First-principles data

At the harmonic transition-state theory on optB88-vdW//rev-vdW-DF2 level, the elementary step SiH3Cl* → SiH2Cl* + H* on NiSi(111) (Ni/Si termination, CH2CHCH2 precoverage 1.7 nm⁻²) (periodic surface cell of 1.16 square nanometres) (remark: the same calculation in rev-vdW-DF2 missed its lab check on clean surfaces' barriers; the barrier may be too low, as DFT didn't follow the whole path) shows a log10 k_fwd (s⁻¹) at 200 °C of 13.0, a log10 k_fwd (s⁻¹) at 300 °C of 13.1, a log10 k_fwd (s⁻¹) at 400 °C of 13.1, a log10 of the reverse rate constant in s⁻¹ at 300 °C, per site at unit coverages of 2.1 and a log₁₀ of the reaction probability per gas-surface collision at 300 °C, without blocking by the layer of -0.1.